Computed values

wurtzite AlN [P63mc], Be on Al's site, charge 0, C3v symmetry | r2SCAN | mean distance from Be to 3 N neighbours (for the defect's Be): 1.725 Å | net spin moment: 1 μB
wurtzite gallium(III) nitride, Be$_{\mathrm{i}}$–Fe$_{\mathrm{Ga}}$ complex, charge state +2, Cs symmetry | RPBE at r2SCAN's lattice | mean distance from Be to 3 N neighbours (for the defect's Be): 1.680 Å